Computed values

| Crystal | Space group | Functional | Shear modulus (Hill average) [GPa] | Young's modulus (Hill average) [GPa] | Elastic constant C11 [GPa] | Elastic constant C12 [GPa] | Elastic constant C13 [GPa] |
|---|---|---|---|---|---|---|---|
| ScZnAlO4 | R3m | PBEsol | 70.85 | 188.6 | 284.5 | 138.6 | 130.8 |